Crystal	System	Theory	Remark	Mo 3d5/2 core-electron binding energy (CEBE) from EF on a scale anchored to one measured line [eV]	Mo 3d5/2 chemical shift referenced to the substrate's own Mo 3d5/2 line [eV]
Mo(110) with one threefold-site O atom per two top-layer Mo atoms (2×1 periodicity)	surface Mo atom (bonded to O and 10 Mo, and to F of the adsorbate; 1.1 Å below the adsorbate-free surface's top heavy atom) beside intact adsorbed BF3, areal coverage of 0.89 per square nanometer	PBEsol ΔSCF on r2SCAN+rVV10 geometries	its lab check passed, but had no case like this	228.07	0.18